First-principles data

Formula	Symmetry	System	Functional	Result
FeGa2(PO4)3	C2	at a temperature of 300 K	r²SCAN+U	lattice thermal conductivity (a) 3.0 W/(m K); lattice thermal conductivity (b) 3.0 W/(m K); lattice thermal conductivity (c) 4.6 W/(m K)
Ba2BN2F	Pnma	at 300 K	DFT-r2SCAN	lattice thermal conductivity 2.0 W/(m K); isotopically pure lattice thermal conductivity 2.1 W/(m K); lattice thermal conductivity in 100 nm grains 1.6 W/(m K); lattice thermal diffusivity 1.2 mm²/s; heat capacity weighted anharmonic linewidth percent of frequency 3.0
SrMg3(CO3)4	R32	at 300 K	DFT-r2SCAN	lattice thermal conductivity 4.0 W/(m K); isotopically pure lattice thermal conductivity 4.0 W/(m K); lattice thermal conductivity in 100 nm grains 3.5 W/(m K); lattice thermal diffusivity 1.6 mm²/s; heat capacity weighted anharmonic linewidth percent of frequency 1.7
filled skutterudite ThOs4As12	-	at a temperature of 600 K	DFT-r2SCAN	lattice thermal conductivity 2.8 W/(m K); lattice thermal conductivity in 100 nm grains 2.1 W/(m K); lattice thermal diffusivity 1.3 mm²/s; heat capacity weighted anharmonic linewidth percent of frequency 1.7
MgH2Se2O8	P21/c	at a temperature of 300 K	DFT-r2SCAN	lattice thermal conductivity 2.4 W/(m K); isotopically pure lattice thermal conductivity 2.4 W/(m K); lattice thermal conductivity in 100 nm grains 2.0 W/(m K); lattice thermal diffusivity 1.1 mm²/s; heat capacity weighted anharmonic linewidth percent of frequency 3.1
CoP2O6	C2/c	at a temperature of 600 K	r²SCAN+U	lattice thermal conductivity 1.4 W/(m K); isotopically pure lattice thermal conductivity 1.4 W/(m K); lattice thermal conductivity in 100 nm grains 1.4 W/(m K); lattice thermal diffusivity 0.48 mm²/s
Sr2Co(BO3)2	C2/m	at a temperature of 300 K	r²SCAN+U	lattice thermal conductivity 3.4 W/(m K); isotopically pure lattice thermal conductivity 3.5 W/(m K); lattice thermal conductivity in 100 nm grains 2.8 W/(m K); lattice thermal diffusivity 1.4 mm²/s; heat capacity weighted anharmonic linewidth percent of frequency 2.5; cubic forces at classical thermal displacements percent of harmonic 14
CeH2CP2O6	C2/m	at a temperature of 600 K	r²SCAN+U	lattice thermal conductivity (a) 1.9 W/(m K)
SnSbO4	Cmmm	at a temperature of 600 K	DFT-r2SCAN	lattice thermal conductivity (a) 3.4 W/(m K); lattice thermal conductivity (b) 3.4 W/(m K); lattice thermal conductivity (c) 4.9 W/(m K)
marinite Li2Mn(SO4)2	-	at a temperature of 300 K	r²SCAN+U	lattice thermal conductivity (a) 2.9 W/(m K); lattice thermal conductivity (b) 2.3 W/(m K); lattice thermal conductivity (c) 2.7 W/(m K)
CaB2O4(I)	-	at a temperature of 300 K	DFT-r2SCAN	lattice thermal conductivity 5.2 W/(m K); isotopically pure lattice thermal conductivity 5.4 W/(m K); lattice thermal conductivity in 100 nm grains 4.6 W/(m K); lattice thermal diffusivity 2.3 mm²/s; heat capacity weighted anharmonic linewidth percent of frequency 2.4
CaLaO(BO3)	Pnma	at a temperature of 300 K	DFT-r2SCAN	lattice thermal conductivity (a) 1.3 W/(m K); lattice thermal conductivity (b) 2.7 W/(m K); lattice thermal conductivity (c) 1.6 W/(m K)
CsMn(CN)3	Fm-3m	at a temperature of 600 K	DFT-r2SCAN	lattice thermal conductivity 2.4 W/(m K); isotopically pure lattice thermal conductivity 2.4 W/(m K); lattice thermal conductivity in 100 nm grains 2.3 W/(m K); lattice thermal diffusivity 1.1 mm²/s; heat capacity weighted anharmonic linewidth percent of frequency 4.0
Mg4P6N12Se	I-43m	at a temperature of 600 K	DFT-r2SCAN	lattice thermal conductivity 14 W/(m K); lattice thermal conductivity in 100 nm grains 6.6 W/(m K); lattice thermal diffusivity 4.9 mm²/s
Ni(ClO4)2	R-3	at a temperature of 300 K	r²SCAN+rVV10	lattice thermal conductivity 3.0 W/(m K); isotopically pure lattice thermal conductivity 3.0 W/(m K); lattice thermal conductivity in 100 nm grains 2.5 W/(m K); lattice thermal diffusivity 1.4 mm²/s; heat capacity weighted anharmonic linewidth percent of frequency 2.4
AgS2O7	P-1	at a temperature of 300 K	DFT-r2SCAN	lattice thermal conductivity 1.3 W/(m K); isotopically pure lattice thermal conductivity 1.3 W/(m K); lattice thermal conductivity in 100 nm grains 1.2 W/(m K); lattice thermal diffusivity 0.74 mm²/s; heat capacity weighted anharmonic linewidth percent of frequency 3.6